Computed values

r²SCAN run on MnPd4Bi [C2/m] finished: size of the spin moment per manganese atom with spin-orbit interaction included = 4.27 Bohr magnetons
r²SCAN+U run on calcium nickel tungsten oxide Ca2NiWO6 [C2/m, monoclinic] finished: size of the spin moment per nickel atom with spin-orbit interaction included = 1.70 Bohr magnetons
r²SCAN run on Na2HgCdF8 [P-1] finished: size of the spin moment per mercury atom with spin-orbit interaction included = 0.25 Bohr magnetons, size of the spin moment per cadmium atom with spin-orbit interaction included = 0.15 Bohr magnetons, size of the spin moment per fluorine atom with spin-orbit interaction included = 0.13 Bohr magnetons
r²SCAN+U run on PuVF6 [C2/m] finished: size of the spin moment per plutonium atom with spin-orbit interaction included = 4.23 Bohr magnetons, size of the spin moment per vanadium atom with spin-orbit interaction included = 1.56 Bohr magnetons, total spin magnetic moment with spin-orbit coupling = 6.85 μB per formula unit